DFT results

Sr3AcMn2O8 [Amm2, orthorhombic]
functional: r2SCAN+U
root-mean-square displacement of Sr along one axis at 298 K: 0.077 Å
root-mean-square displacement of Mn along one axis at 298 K: 0.061 Å
root-mean-square displacement of Ac along one axis at 298 K: 0.068 Å
root-mean-square displacement of O along one axis at 298 K: 0.088 Å

CdI2-type MgI2 [P-3m1, trigonal]
functional: r2SCAN+rVV10
root-mean-square displacement of Mg along one axis at 298 K: 0.143 Å
root-mean-square displacement of I along one axis at 298 K: 0.131 Å

Y2MnSnO6 [R3]
functional: r2SCAN+U
root-mean-square displacement of Y along one axis at 298 K: 0.071 Å
root-mean-square displacement of Mn along one axis at 298 K: 0.079 Å
root-mean-square displacement of Sn along one axis at 298 K: 0.062 Å
root-mean-square displacement of O along one axis at 298 K: 0.081 Å

NiAlCrO4 [P41]
functional: r2SCAN+U
root-mean-square displacement of Ni along one axis at 298 K: 0.067 Å
root-mean-square displacement of Al along one axis at 298 K: 0.061 Å
root-mean-square displacement of Cr along one axis at 298 K: 0.056 Å
root-mean-square displacement of O along one axis at 298 K: 0.066 Å